amorphous InGaZnO4 (cooled at 3 K/ps), O atom (bonded to 1 In, 2 Ga and 1 Zn; 2.91 Å from the defect) at an O vacancy (charge 0; the missing O was bonded to 2 In, 1 Ga and 1 Zn; nearest metals Ga at 1.5 Å, Zn at 1.8 Å, In at 2.0 Å, In at 2.5 Å and Zn at 3.3 Å)
functional: LAK on r2SCAN geometries
remark: such values missed their lab check; a learned potential made the glass
oxygen-17 quadrupolar coupling C_Q: 2.96 MHz